Computed values

Crystal	Symmetry	Case	Theory	Energy of formation [eV per atom]	lab value
K$_{2}$Li$_{4}$O$_{3}$	P4/nmm	-	r²SCAN	-1.68	-
CaY2Ni3Sb3	P3m1	-	PBE	-0.79	-
V$_{2}$N	Pnnm	-	r²SCAN	-1.08	V2N (P-31m): formation enthalpy = -264.5 kJ/mol (298 K)
LiNi4O4F	P4/nmm	-	r2SCAN+U	-1.60	-
LaB3C3	Pm-3n	no spin	PBE	-0.09	-
V2FeBeP2	Pccm	-	r2SCAN+rVV10	-0.62	-
CsNa$_{2}$Zn$_{3}$Sb$_{3}$	P-6m2	-	HSEsol	-0.37	-
Sc2IrAuSb2	I-42d	-	PBE	-0.87	-